First-principles data

According to r2SCAN-D4//ωB97X-D3(BJ), the gas-phase ion-pair dissociation e⁻ + ReO2Cl3 → ReOCl3⁺ + O⁻ + e⁻ (remark: not checked against measurements) has a thermodynamic threshold energy at 0 K of 12.05 eV.

At the B2GP-PLYP-D3(BJ)//ωB97X-D3(BJ) level, the gas-phase dipolar dissociation e⁻ + RhCl(CO) → RhCl⁻ + CO⁺ + e⁻ (remark: not checked against measurements; a ground state's spin is unsure) shows a thermodynamic threshold energy at 0 K of 14.64 eV.

At the r2SCAN-D4//ωB97X-D3(BJ) level, the gas-phase ion-pair formation e⁻ + Se(NMe2) → Se⁻ + NMe2⁺ + e⁻ (remark: not checked against measurements; a ground state's spin is unsure; the ion is taken intact, though it has a lower isomer) shows a thermodynamic threshold energy at 0 K of 9.02 eV.

At the r2SCAN-D4//ωB97X-D3(BJ) level, the gas-phase dissociative ionization e⁻ + SbMe2(iPr) → SbMe(iPr) + CH3⁺ + 2 e⁻ (remark: not checked against measurements) shows a thermodynamic threshold energy at 0 K of 12.47 eV.

According to r2SCAN-D4//ωB97X-D3(BJ), the gas-phase dissociative ionization e⁻ + ZrF4(NMe3) → ZrF3(NMe3)⁺ + F + 2 e⁻ (remark: not checked against measurements) has a thermodynamic threshold energy at 0 K of 12.25 eV.

According to r2SCAN-D4//ωB97X-D3(BJ), the dissociative (e,2e) ionization of gas-phase Zr(SH) to SH⁺ and neutral Zr (remark: not checked against measurements; a ground state's spin is unsure; an atom's spin-orbit lowering may be too small; the neutral has a lower form) has a thermodynamic threshold energy at 0 K of 14.25 eV.

At the r2SCAN-D4//ωB97X-D3(BJ) level, the gas-phase dissociative electron attachment e⁻ + Zn(OAc)2 → Zn(OAc)⁻ (rearranged) + OAc (remark: not checked against measurements) shows a thermodynamic threshold energy at 0 K of 2.41 eV.

According to CCSD(T)//ωB97X-D3(BJ), the gas-phase dissociative ionization e⁻ + Zr(NH2)(NMe2) → Zr(NMe2) + NH2⁺ + 2 e⁻ (remark: not checked against measurements; a ground state's spin is unsure) has a thermodynamic threshold energy at 0 K of 15.33 eV.

According to B2GP-PLYP-D3(BJ)//ωB97X-D3(BJ), dissociative electron attachment to gas-phase AsH2 yielding AsH⁻ + H (remark: not checked against measurements) has a thermodynamic threshold energy at 0 K of 1.88 eV.

At the B2GP-PLYP-D3(BJ)//ωB97X-D3(BJ) level, the gas-phase ion-pair formation e⁻ + AlMe2(nBu) → AlMe(nBu)⁺ + CH3⁻ + e⁻ (remark: not checked against measurements) shows a thermodynamic threshold energy at 0 K of 9.14 eV.

At the r2SCAN-D4//ωB97X-D3(BJ) level, the gas-phase reaction e + NbCl4 → NbCl3 + Cl⁺ + 2e (remark: not checked against measurements) shows a thermodynamic threshold energy at 0 K of 17.28 eV.

According to r2SCAN-D4//ωB97X-D3(BJ), the gas-phase dissociative electron attachment e⁻ + Zn(CH2SiMe3)Cl → Zn(CH2SiMe3) + Cl⁻ (remark: not checked against measurements) has a thermodynamic threshold energy at 0 K of 1.07 eV.